Calculated properties

- ordered Mg$_{0.5}$Cd$_{0.5}$O(10-14) slab (space group R-3m), sites: 1: the study of adsorption in the RPA (on RPBE's orbitals and r2SCAN's structures) F adsorption energy (RPA) 1.85 eV
- B1 ZrN(100) slab, sites: 1: RPA, on RPBE's structures F adsorption energy (RPA) -2.15 eV
- HfTaB$_{2}$(001) slab (space group Amm2), sites: 2: RPA, on RPBE's structures F adsorption energy (RPA) -2.44 eV